According to DFT-LDA, Nb2Mo2O9N (space group Imma) (far pair) has a density of states within about 0.4 eV of the Fermi level of 0.173 states/eV per atom. At the HSE06 hybrid DFT level, a Sn_Ga center (site 1 of 3) in Ga3GeSc4 (space group Pmm2) (1 in 12) shows a density of states within about 0.4 eV of the Fermi level of 0.541 states/eV per atom. At the HSE06 hybrid DFT level, a Cd_Mg center in Ca2Cu4Mg (space group I4/mcm) (1 in 4) shows a substitution energy of 0.05 eV. At the DFT (PBEsol) level, a neutral V_Ir center in Al4IrNi2Ru (space group R-3m) (32-atom cell, from the pure elements) shows a formation energy of 1.34 eV. At the TASK level, a neutral Xe_i center in PtSr2Zn7 (space group P-4m2) (30-atom cell) shows a density of states within about 0.4 eV of the Fermi level of 0.374 states/eV per atom. According to rev-vdW-DF2, AgCu2I4 (space group P-42m) has a density of states within about 0.4 eV of the Fermi level of 0.783 states/eV per atom. At the r2SCAN meta-GGA level, a Ca_Ag center in silver aluminum disulfide (space group P3m1) (25% Ca) shows a lattice constant a of 3.541 Å, a lattice constant c of 7.009 Å, a mean distance from the doped site to its 4 nearest neighbours of 2.728 Å and a change in volume per atom of 4.039 %. At the HSE06 hybrid DFT level, a (110)-oriented surface of FeHfMgSc (space group P4mm) (10.8 Å film) shows a work function of 3.73 eV. At the DFT (PBEsol) level, a Sb_Si center in Rh4Si2Y (space group P4_2/mnm) (1 in 8) shows a density of states within about 0.4 eV of the Fermi level of 0.642 states/eV per atom. At the EAM (force field) level, MgNi3 (space group P6_3/mmc) (remark: doubtful: it relaxed to a cell whose proportions differ from the given one's by over 8%) shows a volume of 14.9 Å³/atom. At the r2SCAN meta-GGA level, a S_Cl center in Cl6NbRb2 (space group Fm-3m) (1 in 24) shows a density of states within about 0.4 eV of the Fermi level of 0.697 states/eV per atom. At the DFT (PBEsol) level, a (010)-oriented surface of CoNi2Pt3 (space group Cmmm) (11.4 Å film) shows a mean distance to the nearest neighbour of 2.566 Å, a distance between the film's outermost nuclei of 9.434 Å and a shortest distance between two atoms of 2.546 Å. According to r2SCAN meta-GGA, a Cd_Au center in Au2Pd3Sn2 (space group C2/m) (1 in 8) has a lattice constant a of 8.871 Å, a lattice constant b of 4.163 Å, a lattice constant c of 6.846 Å, a mean distance from the doped site to its 12 nearest neighbours of 3.002 Å and a change in volume per atom of 1.136 %. At the BLYP level, LaSn6Ta6 (space group P6/mmm) shows a density of states within about 0.4 eV of the Fermi level of 0.401 states/eV per atom. At the HSE06 hybrid DFT level, a (10-11)-oriented surface of ordered Ga0.4Al0.6 (space group R-3m) (10.0 Å film) (remark: doubtful: it includes the strain energy of another functional's geometry) shows a surface energy of 0.75 J/m2. According to r2SCAN meta-GGA, Cu substituting for Ni in Ni3C (space group P6322) (1 in 18) has a lattice constant a of 4.546 Å, a lattice constant c of 4.290 Å, a mean distance from the doped site to its 2 nearest neighbours of 1.986 Å and a change in volume per atom of 0.598 %. At the HSE12s level, Ge6NbVZr (space group P2) shows a volume of 16.0 Å³/atom. According to HSE12, stannite-type Cu2GeHgS4 has a calculated band gap of 1.45 eV. Experiment gives Cu2GeHgS4 (high-temperature orthorhombic, Pmn21) a band gap of 1.6 eV. At the HSE06 hybrid DFT level, the (110) surface of In2PSb (space group I-42d) (6.6 Å film) shows a mean distance to the nearest neighbour of 2.605 Å, a distance between the film's outermost nuclei of 5.177 Å and a shortest distance between two atoms of 2.509 Å. At the HSE06 hybrid DFT level, ScWO4 (space group Cmmm) shows a density of states within about 0.2 eV of the Fermi level of 0.094 states/eV per atom. According to rVV10, an ultrathin sheet of PuBr3-type neodymium(III) bromide (1 layer) has a net magnetic moment of 0.75 μB/atom. At the vdW-DF2 level, Nb4GeSe8 (space group C2/m) shows a density of states within about 0.4 eV of the Fermi level of 0.536 states/eV per atom. At the DFT (PBEsol) level, a neutral As-on-Al antisite (site 1 of 2) in Ga6Al2AsSb7 (space group P3m1) (48-atom cell) (remark: doubtful) shows a net spin moment of the cell of 0.217 μB and a largest spin moment on one atom of 0.022 μB. At the HSE06 hybrid DFT level, the (100) surface of Ti5Si (space group Cmmm) (7.8 Å film) shows a work function of 3.77 eV. At the rev-vdW-DF2 level, Te substituting for Se (next to 1 Au and 3 Ni) in AuNi5Se8 (space group I-4m2) (1 in 16) shows a density of states within about 0.4 eV of the Fermi level of 0.634 states/eV per atom. According to vdW-DF-cx, Sb substituting for S (next to 3 Mo) in MoTaS4 (space group P-6m2) (1 in 16) has a density of states within about 0.4 eV of the Fermi level of 0.523 states/eV per atom. According to r2SCAN meta-GGA, a (11-20)-oriented surface of rubidium hexafluorobromate(V) (space group R-3m) (3.9 Å film) has an ionization energy of 8.44 eV. According to r2SCAN+D3(BJ), a Bi_Se center in 1T-tin(IV) selenide (1 in 18) has a calculated gap between filled and empty levels of 0.000 eV. At the WC level, SrCu3Si2 (space group P63/mmc) shows a density of states within about 0.4 eV of the Fermi level of 0.371 states/eV per atom. At the HSE06 hybrid DFT level, Mg3Y2 (space group P4/mmm) shows a density of states within about 0.2 eV of the Fermi level of 0.625 states/eV per atom. According to PET-OMat-S (machine-learned potential), a neutral V_Si center (6-fold site) in Ni2Si3 (space group P6_3/mmc) (40-atom cell, Si-rich) has a formation energy of 2.19 eV. At the HSE06 hybrid DFT level, a (100)-oriented surface of MoV5 (space group C2/m) (11.0 Å film) shows a density of states within about 0.2 eV of the Fermi level of 0.876 states/eV per atom.